Simulation summary

According to PBEsol, the (111) facet of Al₆Fe₃MoSi₂ (space group No. 129) has a work function of 4.6 eV.

At the r2SCAN+rVV10 level, the (111) facet of As₃Sc₄ (space group No. 62) shows a work function of 3.3 eV.

According to r2SCAN, the (211) facet of Co₅Si₃ (space group No. 140) has a work function of 4.7 eV.

According to r2SCAN+rVV10, the (100) facet of TiW (space group No. 227) has a work function of 3.8 eV.

At the PBEsol level, the (100) facet of C38-type AlGeMn shows a work function of 4.6 eV.

According to r2SCAN, the (110) facet of Fe₄LiN₄ (space group No. 87) has a work function of 3.5 eV.

At the r2SCAN level, the (111) surface of TiRe (space group Pm-3m) shows a work function of 4.1 eV.

According to r2SCAN, the (10-10) facet of Nb₃O (space group No. 167) has a work function of 3.5 eV.

According to r2SCAN, the (111) facet of Co₄H (space group No. 221) has a work function of 5.0 eV.

According to r2SCAN, the (10-11) facet of hexagonal ε-NNb has a work function of 4.0 eV. Experiment gives NNb (phase not stated) a work function of 3.92 eV.

At the r2SCAN level, the (130) facet of Cr₃NaSe₅ (space group No. 63) shows a work function of 4.8 eV.

According to r2SCAN, the (102) facet of CrGaNV (space group No. 62) has a work function of 4.3 eV.

At the r2SCAN level, the (001) facet of Hf₃Te (space group No. 12) shows a work function of 4.7 eV.

According to r2SCAN, the (10-10) facet of Cr₃Ge₂SiTi₃ (space group No. 189) has a work function of 4.1 eV.

At the r2SCAN level, the (112) surface of V8WGe (space group P2/m) shows a work function of 4.7 eV.

According to r2SCAN, the (201) facet of La₅RuTl₂ (space group No. 55) has a work function of 3.1 eV.

According to PBEsol, the (0001) facet of Hf₃O (space group No. 167) has a work function of 4.3 eV.

At the r2SCAN level, the (110) facet of Al₃Fe (space group No. 123) shows a work function of 4.3 eV.

At the PBEsol level, the (101) facet of CaNNi (space group No. 131) (spin-unpolarized) shows a work function of 2.8 eV.

At the r2SCAN level, the (111) facet of Al₆MoTi (space group No. 123) shows a work function of 4.3 eV.

At the r2SCAN level, the (11-2) surface of Mn2CuAl3 (space group C2/m) shows a work function of 4.5 eV.

At the r2SCAN+rVV10 level, the (10-14) facet of ordered Hg₀.₇₅Cd₀.₂₅O (space group No. 166) shows a work function of 5.0 eV.

According to r2SCAN, the (110) facet of Au₂NbV₅ (space group No. 115) has a work function of 4.3 eV.

According to r2SCAN, the (10-10) facet of FeSb₆Ti₅ (space group No. 164) has a work function of 4.6 eV.